Computed values

With r²SCAN with semicore states, we obtain for an O atom (bonded to 1 In and 2 Zn at 1.87 to 2.08 Å) in InGaZnO4 (amorphous, low density, 5.53 g/cm³) (defect-free, quenched sample 8) (remark: such values missed their lab check; a learned potential made the glass) a ¹⁷O quadrupole coupling constant (C_Q) of 4.40 MHz. With transition-state theory on HSE06-D3(BJ)//r²SCAN+rVV10, we obtain for the reaction O-H* + HfCp2Me2 → O-Hf(C5H5)2Me* + CH4 (HfCp2Me2 = bis(cyclopentadienyl)dimethylhafnium) at a full inhibitor layer of aniline (bound by aniline + OH* → C6H6N* + H2O; 4.2 per nm²), less one molecule per cell, on a-HfO2 with an OH site density of 6.7 sites/nm² (1.19 nm² cell, gas at 10 Pa) (remark: not checked against measurements; one patch of a glass that a learned potential made; with estimated vibrations) a log10 of the first-order rate constant for reaction of the adsorbed species, in s⁻¹, at 250 °C of -9.1. With r²SCAN+rVV10, we obtain for H2O adsorbed on a full inhibitor layer of ethanethiol (bound by EtSH → C2H5S* + ½ H2; 6.3 per nm²) on Ru (0001), bare (1.57 nm² cell) a change in the cell's dipole moment on adsorption (positive if its positive end points outward) of -0.04 e Å, an adsorption-induced work function change of 0.04 eV, a ZPE correction to the adsorption energy of 0.08 eV and a ΔS_ads^harm at 250 °C, 1 bar of -139 J/(mol K). Calculations on a Si dangling bond backed by two C and one N near the nitrided SiO2/4H-SiC(11-20) interface (0.6 Å into the 4H-SiC from interface 1, total charge 0, reaction: Si-H + HCl → Si-Cl + H2) with r²SCAN (remark: one path at one site in one model; only H's modes are counted; not checked against measurements) yield a zero-point energy correction to the forward activation energy, with hydrogen of -0.087 eV, a zero-point energy contribution to the forward reaction barrier for deuterium of -0.062 eV, a zero-point vibrational energy correction to the reverse activation barrier, ordinary hydrogen (¹H) of -0.059 eV, a zero-point energy correction to the reverse barrier for deuterium of -0.042 eV, a ΔE_ZPE (reaction, H) of -0.028 eV and a ZPE correction to the reaction energy (D) of -0.020 eV. Calculations on O_i in a-In-Ga-O (In:Ga = 1:2) (at a site where it rests at charge 0 as a peroxide ion, with O bonded to Ga at 1.88 Å, Ga at 2.12 Å, and O bonded to Ga at 2.00 Å, Ga at 2.01 Å, Fermi level at the conduction band minimum, against ½O2) with r²SCAN (remark: a learned potential made the glass; not checked against measurements, and a related check on crystals missed; one site in one model) yield an energy of formation for charge state 0 of 0.90 eV. With rev-vdW-DF2, we obtain for the reaction CH3NH2* → CH2NH2* + H* on Mo(110) a transition-state C–H bond length for the bond being broken of 1.51 Å, an imaginary frequency of the transition state (magnitude, rigid slab) of 1039 cm⁻¹, a net QTAIM charge on the adsorbate in the transition state of -0.31 e and a zero-point energy correction to the forward activation energy of -0.18 eV. With ωB97M-V/SMD//B3LYP-D4 with no outer waters, we obtain for [FeF(OH)(H2O)4] in aqueous solution (octahedral, quintet) a Fe partial atomic charge (IAO) of 1.40 e, an IAO charge on the F ligand of -0.84 e, a q_IAO(OH ligand) of -0.80 e, a mean IAO partial charge on the H₂O ligands of 0.06 e, a partial charge on the most positive H atom from intrinsic atomic orbital analysis of 0.424 e and an atomic spin population of iron of 3.77. With transition-state theory on HSE06-D3(BJ)//r²SCAN+rVV10, we obtain for the reaction Mo(cht)(CO)3 → Mo(cht)(CO)2* + CO (Mo(cht)(CO)3 = tricarbonyl(cycloheptatriene)molybdenum) on a-SiO2 with an OH site density of 4.1 sites/nm² (1.45 nm² cell, gas at 10 Pa) (remark: not checked against measurements; one patch of a glass that a learned potential made; the slab has a lower form) a common logarithm of k_des in s⁻¹ for the volatile product at 250 °C of 13.0. With HSE06 ΔSCF on r²SCAN+rVV10 geometries, we obtain for an N atom (in C7H13N2Zr; bonded to 2 H and Zr; donating an H bond to N) of the adsorbed product of the step N-Zr(C5H5)(NMe2)2* + NH3 → N-Zr(C5H5)(NH2)(NMe2)* + HNMe2 (earlier: ZrCp(NMe2)3 binds at N-H and loses NMe2 as HNMe2) on β-Si3N4(0001) slab terminated by 6.0 NH2 and 6.0 NH per square nanometer of surface (coverage 0.67 per nm²) (remark: not checked against measurements; the product may have lower forms) a N 1s binding energy shift relative to N bonded to 3 H in gas-phase NH3 of -4.22 eV. Calculations on the gas-phase reaction ZrMeCl3 → ZrMeCl2 + Cl with ωB97M(2)//PBE0-D3(BJ) (remark: not checked against measurements) yield a bond dissociation energy at 298 K (as an enthalpy) of 495.9 kJ/mol. With B2GP-PLYP-D3(BJ)//ωB97X-D3(BJ), we obtain for the AsO⁺ + O + 2e⁻ channel in electron ionization of gaseous AsO2 (remark: not checked against measurements) a thermochemical threshold at 0 K of 11.83 eV. Calculations on one Ca atom on free-standing monolayer h-BN with a divacancy with HSE06+rVV10 on r²SCAN+rVV10 geometries (remark: not checked against measurements; leaving the opening costs more) yield a ΔE‡ for passage through the sheet, relative to the landing site of 2.23 eV.